Computed values

According to r²SCAN+rVV10, C2H18N8O8P2 (P-1) has an electron DOS effective mass of 0.81 m0, an effective conduction band density of states (300 K) of 1.8e+19 per cm³, an energy separation between the two lowest conduction bands of 0.31 eV, a hole effective mass mp* of 3.4 m0, a m*_DOS,h of 4.5 m0 and a valence-band effective DOS at 300 K of 2.4e+20 per cm³.

At the r²SCAN+rVV10 level, Fr₂NbOCl₅ (No. 107) shows an electron DOS effective mass of 2.6 m0, an effective conduction band density of states (300 K) of 1e+20 per cm³, an energy separation between the two lowest conduction bands of 1.50 eV, a hole effective mass mp* of 3.2 m0, a m*_DOS,h of 5.8 m0 and a valence-band effective DOS at 300 K of 3.5e+20 per cm³.

According to DFT (r2SCAN), Fr2TlCuF6 (Fm-3m) has an electron DOS effective mass of 19 m0, an effective conduction band density of states (300 K) of 2.1e+21 per cm³, an energy difference from the first conduction band to the next with the same spin of 0.00 eV, a hole effective mass mp* of 0.64 m0, a m*_DOS,h of 1.4 m0 and a valence-band effective DOS at 300 K of 4e+19 per cm³.

At the DFT (r2SCAN) level, PbMgF₆ (No. 148) shows an electron DOS effective mass of 0.85 m0, an effective conduction band density of states (300 K) of 2e+19 per cm³, a hole effective mass mp* of 9.2 m0, a m*_DOS,h of 25 m0, a valence-band effective DOS at 300 K of 3.1e+21 per cm³ and a valence-band separation Ev1 − Ev2 of 0.00 eV.

According to r²SCAN+rVV10, C₂₀H₂₀N₂NiO₁₀ (No. 2) has an electron DOS effective mass of 4.6 m0, an effective conduction band density of states (300 K) of 2.5e+20 per cm³, an energy difference from the first conduction band to the next with the same spin of 0.30 eV, a spin splitting between the conduction band edges of 0.03 eV, a hole effective mass mp* of 18 m0 and a m*_DOS,h of 8.5 m0.

According to r²SCAN+rVV10, C₂₄H₂₈Ni₂ (No. 2) has an electron DOS effective mass of 3.8 m0, an effective conduction band density of states (300 K) of 1.8e+20 per cm³, an energy difference from the first conduction band to the next with the same spin of 0.45 eV, a hole effective mass mp* of 6.0 m0, a m*_DOS,h of 4.6 m0 and a valence-band effective DOS at 300 K of 2.5e+20 per cm³.

At the r²SCAN+rVV10 level, Ba₇Bi₄O (No. 12) shows an electron DOS effective mass of 2.2 m0, an effective conduction band density of states (300 K) of 8e+19 per cm³, an energy separation between the two lowest conduction bands of 0.20 eV, a hole effective mass mp* of 2.0 m0, a m*_DOS,h of 3.6 m0 and a valence-band effective DOS at 300 K of 1.7e+20 per cm³.

According to DFT (r2SCAN), rubidium hexafluorosilicate (Rb₂SiF₆) (No. 225) has an electron DOS effective mass of 0.54 m0, an effective conduction band density of states (300 K) of 1e+19 per cm³, an energy separation between the two lowest conduction bands of 2.38 eV, a hole effective mass mp* of 21 m0, a m*_DOS,h of 36 m0 and a valence-band effective DOS at 300 K of 5.5e+21 per cm³.